CoAu5(1 1 0) slab (P4/mmm), film 8.1 angstroms in thickness by HSE12s (remark: doubtful) -> work function 4.83 eV
Hf6MnP2 (P-62m) by MACE-MPA-0 (machine-learned potential) -> shear modulus (Hill average) 38.19 GPa, Young's modulus (Hill average) 105.0 GPa, elastic constant C11 162.8 GPa, elastic constant C12 134.2 GPa, elastic constant C13 113.6 GPa, elastic constant C33 206.8 GPa
Hf2TaC2N (P3m1) by MACE-MPA-0 (machine-learned potential) -> lowest optical phonon at the zone centre (negative if imaginary) 79.31 cm⁻¹
Zr2Sn3S5Se5 (P3m1), neutral Zr vacancy (next to 3 S and 3 Se), 45-atom cell, from the pure elements by PET-MAD-S 1.6+D3(BJ) (machine-learned potential) -> formation energy 6.98 eV